Formula, Symmetry, System, Theory, Remark, Result
free-standing (100) slab of monoclinic (P21/c) HfO2 with 6 cation layers, -, "1 HF(ads) per side per cell, cell area 27 Å²", one-shot HSE06 on r²SCAN+rVV10 orbitals and geometries, not checked against measurements; sensitive to the arrangement of H; the k-mesh can miss a band edge, "electron affinity (from the bulk band edge, mean of both faces) 3.29 eV"
alpha-quartz SiO2, No. 154, "(C_Si + Na_i) complex, defect charge 0, C1 point symmetry", DFT-r2SCAN, -, bond length C-O (the shortest at the defect) 1.325 Å; net spin moment 1 μB
amorphous Si3N4 with 4.3 NH2 and 4.3 NH per nm², -, "surface N atom (bonded to 2 H and Si, and to Si of the adsorbate; 0.8 Å below the adsorbate-free surface's top heavy atom) beside intact adsorbed SiHCl3, coverage 0.86 per nm²", PBEsol ΔSCF on r²SCAN+rVV10 geometries, "its lab check passed, but had no case like this; one small patch, and a learned potential made the glass; the surface is metastable, as it has a lower form", "core-level N 1s binding energy (from the vacuum level of the adsorbate-free surface, calibrated to one measured line) 403.45 eV; core-level N 1s binding-energy shift (relative to the substrate's own line) 2.28 eV"
gas-phase reaction Zn(tBu)Cl → ZnCl + tBu, -, -, a collision-limit estimate on PBE0-D3(BJ), not checked against measurements, log10 of an upper bound on the high-pressure rate constant in s⁻¹ (200 °C) -6.9; log10 of an upper bound on the high-pressure rate constant in s⁻¹ (300 °C) -2.3; log10 of an upper bound on the high-pressure rate constant in s⁻¹ (400 °C) 0.9
Si dangling bond backed by two C and one N near the nitrided SiO2/4H-SiC(11-20) interface, -, "0.6 Å into the 4H-SiC from interface 2, total charge 0, reaction: Si-H → bare Si + H on a nearby anion", r²SCAN + transition-state theory with a kT/h prefactor, one path at one site in one model; the same calculation in HSE06 missed its lab check, log10 of the zero-point-corrected forward rate per second (at 125 °C) -27.1; log10 of the zero-point-corrected forward rate per second (at 400 °C) -10.5; log10 of the zero-point-corrected reverse rate per second (at 125 °C) -2.6; log10 of the zero-point-corrected reverse rate per second (at 400 °C) 3.9
Ir, Fm-3m, "free-standing 1.78 nm thick (111) film, 8 atomic layers, with 7.8 O atoms/nm² adsorbed in an ordered layer on the top face, 300 K, current along [1-21]", PBEsol on rescaled r²SCAN geometries, not checked against measurements, ballistic conductance per width (Fermi level shifted by -0.2 eV) 33.9 G₀/nm; ballistic conductance per width (Fermi level shifted by -0.1 eV) 33.2 G₀/nm; ballistic conductance per width (Fermi level shifted by +0.1 eV) 33.0 G₀/nm; ballistic conductance per width (Fermi level shifted by +0.2 eV) 33.3 G₀/nm
bare C54-TiSi2(001), -, "surface Si atom (bonded to Si and 4 Ti, and to Al of the adsorbate; 0.2 Å below the adsorbate-free surface's top heavy atom) beside reacted AlMe2Cl (inserted into a surface bond), coverage 0.64 per nm²", r²SCAN ΔSCF on r²SCAN+rVV10 geometries, "its lab check passed, but had no case like this; the thin slab distorts; the surface is metastable, as it has a lower form; other products may be lower", "core-level Si 2p3/2 binding energy (from the Fermi level, calibrated to one measured line) 98.81 eV; core-level Si 2p3/2 binding-energy shift (relative to the substrate's own line) -0.16 eV; initial-state part of the Si 2p3/2 shift (relative to the substrate's own line) -0.05 eV; final-state (screening) part of the Si 2p3/2 shift (relative to the substrate's own line) -0.11 eV"
a-InGaZnO4 obtained at a quenching rate of 3 K ps⁻¹, -, "O atom (neighbours Ga at 1.90 Å (which has 4 O), In at 2.20 Å (7 O), In at 2.21 Å (6 O), In at 2.57 Å (6 O); 3.27 Å from the defect) at an O vacancy (charge 0; the missing O was bonded to 2 Ga and 1 Zn; nearest metals Ga at 1.4 Å, Zn at 1.4 Å, Ga at 2.1 Å, Zn at 3.5 Å and Zn at 3.6 Å), 1 eV smearing, energy calibration from the experimental ZnO peak position", r²SCAN with half a core hole, not checked against measurements; a learned potential made the glass, peak cross-section of the O K-edge absorption (1st of 2 peaks) 1.10 Mb; peak cross-section of the O K-edge absorption (2nd of 2 peaks) 1.26 Mb
aqueous cleavage of the B-N bond of B(OH)2-NHB(NH2)2 (a cluster model of boron nitride) by HF with H3O⁺, -, "3 extra explicit H2O, [preassociated etchant] = 1 M, associative mechanism", ωB97M-V/C-PCM//B3LYP-D4, this method missed its lab check, "Gibbs energy of the reactant complex relative to the separated reactants (25 °C) -31.3 kJ/mol; Gibbs energy of the first transition state relative to the separated reactants (B-F forms and H transfer, 25 °C) 17.2 kJ/mol; Gibbs energy of the first intermediate relative to the separated reactants (adduct, 25 °C) -13.5 kJ/mol; Gibbs energy of the second transition state relative to the separated reactants (H transfer, 25 °C) 7.6 kJ/mol; Gibbs energy of the second intermediate relative to the separated reactants (adduct, 25 °C) -31.7 kJ/mol; Gibbs energy of the third transition state relative to the separated reactants (B-N breaks, 25 °C) -32.5 kJ/mol"
gaseous PEt3, -, name: triethylphosphine, binary-encounter-Bethe (BEB) theory on Hartree-Fock orbitals with an ωB97M-V threshold, not checked against measurements, peak total electron-impact ionization cross section 20.2 Å²; electron energy at the peak of the ionization cross section 71 eV
single Rh adatom at an A-type step on Rh(111) with W in every other edge site, -, -, transition-state theory on r²SCAN+rVV10 with PBEsol's prefactor, this method missed its lab check on barriers; the slab's magnetism may be an artefact; the added element's arrangement is assumed, rate per path of descending the step by a hop (25 °C) 310000 s⁻¹; rate per path of descending the step by a hop (100 °C) 7.6e+06 s⁻¹; rate per path of descending the step by a hop (250 °C) 2.9e+08 s⁻¹; rate per path of descending the step by a hop (400 °C) 2.2e+09 s⁻¹
gaseous Pt(CH3)3Cl, -, -, ωB97X-D3(BJ), -, dipole moment 4.31 D
CH2NH2* dissociation to CH2NH* + H* at the (10-11) surface of ruthenium, -, -, rev-vdW-DF2, -, N-H distance in the transition state (breaking bond) 1.38 Å; magnitude of the transition state's imaginary frequency (rigid slab) 1142 cm-1; net Bader charge on the adsorbate in the transition state -0.38 e; zero-point correction to the forward barrier -0.20 eV
cubic AlPd, No. 198, V_Al, PBEsol + dilute-defect thermodynamics, the same calculation in r2SCAN missed its lab check on diffusion in compounds, effective (Arrhenius) formation energy at 300 °C (stoichiometric crystal) 1.95 eV; effective (Arrhenius) formation energy at 300 °C (0.2 at.% excess Al) 2.75 eV; effective (Arrhenius) formation energy at 300 °C (0.2 at.% excess Pd) 1.16 eV
reaction CoCp(CO)2* → Co(cyclo[CCHCHCHCH])(CO)2* + H* on Co/Si-terminated CoSi(100), -, -, RPBE//rev-vdW-DF2, this method puts whole depositions too far uphill, reaction energy (each species adsorbed separately) -0.13 eV
T-phase (P42/nmc) ZrO2 (100) film with 8 layers of metal ions and vacuum on both sides, -, "ε∥ = +3% (biaxial), both faces clean, (hkl) in the 3.6 × 3.6 × 5.2 Å setting", one-shot HSE06 on r²SCAN+rVV10 orbitals and geometries, "not checked against measurements; the film left that phase as it relaxed, and what it became depends on the search", "excess energy per surface area (mean of both faces, relative to the equally strained crystal) 1.152 J/m²; energy relative to the bulk monoclinic (P21/c) phase without strain 503.9 meV per cation"